First-principles data

Q: What does DFT-PBEsol give for a film with its surfaces parallel to the (110) planes of AlP (about 10 Å thick, with As for the outermost P)?
A: The ionization energy is 5.46 eV.

Task: estimate the revPBE result for a neutral vacant O site (site 5 of 5) in In2GeSiO7 (Cm) (33-atom cell, from the pure elements) (remark: doubtful: it includes the strain energy of another functional's geometry).
Answer: formation energy E_f 2.84 eV

Task: estimate the DFT (LDA) result for a neutral vacant As site in ordered AlAs0.5P0.5 (P-4m2) (32-atom cell).
Answer: M_tot per cell 0.915 μ_B and largest local magnetic moment (spin contribution) 0.150 μ_B

Q: What does DFT-PBE give for NbHf3N4 (Pm-3m)?
A: The N(E) within ~0.4 eV of EF is 0.400 states/eV per atom.

Task: estimate the r2SCAN+D3(BJ) result for an Y substitutional on Hf (6-fold site) in Hf2S2SeTe (P3m1) (1 in 8).
Answer: substitution energy E_sub -0.35 eV

Task: estimate the revTPSS result for the (110) surface of zinc-blende InN (10.6 Å film).
Answer: ionization energy 5.19 eV

Task: estimate the MACE-MPA-0 (machine-learned potential) result for Bi substituting for Mo in TiMoS4 (P-6m2) (1 in 4) (remark: doubtful: it includes the strain energy of another functional's geometry).
Answer: substitution energy E_sub 4.91 eV

Q: What does MACE-MPA-0 (machine-learned potential) give for the (001) surface of epsilon-FeSi (P213) (4.4 Å film)?
A: The E_surf is 1.98 J/m^2.